Simulation summary

Task: estimate the HSE06 on r2SCAN geometries result for a Zn atom (bonded to 3 O and 1 H; to 4 O without the defect; 1.80 Å from the defect) at an O vacancy with one H 2.3 Å away (charge -1; as H on metal; the missing O was bonded to 1 Ga and 3 Zn; the metals nearest to the vacant site are Zn at 1.3 Å, Ga at 1.5 Å, Zn at 2.0 Å, Zn at 2.4 Å and Zn at 3.5 Å) in amorphous Ga-Zn oxide (Ga:Zn = 1:5) (remark: such values missed their lab check; a learned potential made the glass; metals trap two of the electrons, and in HSE06 such forms are almost never as stable as charge +1).
Answer: quadrupole coupling C_Q of ⁶⁷Zn 49.9 MHz